Calculations on monoclinic BaNa2HfSe3S (space group Cm) with AM05 (remark: doubtful: it includes the strain energy of another functional's geometry) yield an enthalpy of formation of -1.40 eV/atom. Calculations on monoclinic Al3PAsSb (space group Cm) with DFT-LDA (remark: doubtful: it includes the strain energy of another functional's geometry) yield an enthalpy of formation of -0.38 eV/atom. With BEEF-vdW, we obtain for monoclinic Ni5PtCu4Ga2 (space group C2/m) an enthalpy of formation of -0.18 eV/atom. Calculations on monoclinic Sr2GeSe4 (space group P21/m) with r2SCAN meta-GGA yield an enthalpy of formation of -1.50 eV/atom. With DFT (PBEsol), we obtain for monoclinic Ta2W2Ru (space group C2/m) an enthalpy of formation of -0.06 eV/atom. Calculations on rhombohedral Ba2AuAs (space group R-3m) with HSE06 hybrid DFT yield an enthalpy of formation of -1.02 eV/atom. With HSE06 hybrid DFT, we obtain for cubic CdSc3O (space group Pm-3m) an enthalpy of formation of -1.45 eV/atom. Calculations on Ni3AgAu2In6 (space group R-3) with HSE06 hybrid DFT yield an enthalpy of formation of -0.15 eV/atom. Calculations on tetragonal VTl2F4 (space group I4/mmm) with DFT (PBEsol) yield an enthalpy of formation of -2.01 eV/atom. Calculations on monoclinic CaAg2P (space group Cm) with HSE06 hybrid DFT yield an enthalpy of formation of -0.36 eV/atom. With PET-OMat-S (machine-learned potential), we obtain for rhombohedral KNaLiAs (space group R3m) an enthalpy of formation of -0.45 eV/atom. Calculations on hexagonal ZrMoSi (space group P-62m) with DFT-LDA yield an enthalpy of formation of -0.69 eV/atom. Calculations on rhombohedral MnPtBr6 (space group R-3) with DFT (PBEsol) (remark: not the ground state) yield an enthalpy of formation of -0.54 eV/atom. With optB88-vdW, we obtain for Ti4Al (space group I4/m) an enthalpy of formation of -0.18 eV/atom. Calculations on hexagonal Zr4C2SbS (space group P-6m2) with HSE06 hybrid DFT yield an enthalpy of formation of -1.25 eV/atom. With r2SCAN+rVV10, we obtain for trigonal ZrPt2S3Se3 (space group P3m1) (remark: doubtful: it includes the strain energy of another functional's geometry) an enthalpy of formation of -0.88 eV/atom. With SG4, we obtain for hexagonal Zr2ZnN (space group P63/mmc) an enthalpy of formation of -1.04 eV/atom. With r2SCAN meta-GGA, we obtain for monoclinic Ba2SrPbS4 (space group P2/m) an enthalpy of formation of -2.01 eV/atom. With WC, we obtain for tetragonal SrRu2As2 (space group I4/mmm) (remark: doubtful: it includes the strain energy of another functional's geometry) an enthalpy of formation of -0.66 eV/atom. With HSE06 hybrid DFT, we obtain for tetragonal AuAsO4 (space group I-4) an enthalpy of formation of -0.67 eV/atom. Calculations on Ba2LuFeO6 (space group Fm-3m) with DFT (PBEsol) (remark: not the ground state) yield an enthalpy of formation of -2.58 eV/atom. Calculations on Mg2Ge2PSb3 (space group C2) with r2SCAN+D3(BJ) yield an enthalpy of formation of -0.17 eV/atom. Calculations on trigonal Hg8S5Te3 (space group P3m1) with r2SCAN+D3(BJ) yield an enthalpy of formation of -0.19 eV/atom. With r2SCAN+D3(BJ), we obtain for Ba2As2O7 (space group Imma) (remark: doubtful: it includes the strain energy of another functional's geometry) an enthalpy of formation of -1.97 eV/atom. Calculations on orthorhombic Cd4ZnSe2Te3 (space group Imm2) with PET-OMat-S (machine-learned potential) yield an enthalpy of formation of -0.52 eV/atom. Calculations on NaAgSe (space group F-43m) with DFT (PBEsol) yield an enthalpy of formation of -0.53 eV/atom. With HSE06 hybrid DFT, we obtain for rhombohedral Pb3SnS3Se (space group R3m) an enthalpy of formation of -0.52 eV/atom. With r2SCAN+rVV10, we obtain for tetragonal TaTiGe (space group I4/mmm) (remark: doubtful: it includes the strain energy of another functional's geometry) an enthalpy of formation of -0.48 eV/atom. With DFT-LDA, we obtain for tetragonal BeAg2SiSe4 (space group I-4) an enthalpy of formation of -0.37 eV/atom. Calculations on tetragonal Mg2NiCu (space group P4/mmm) with rMS-RPBEl yield an enthalpy of formation of -0.08 eV/atom. With r2SCAN-L, we obtain for LiScTe2 (space group R-3m) an enthalpy of formation of -1.32 eV/atom. Calculations on tetragonal Co2Pt2CuAl (space group P4mm) with DFT (PBEsol) yield an enthalpy of formation of -0.19 eV/atom.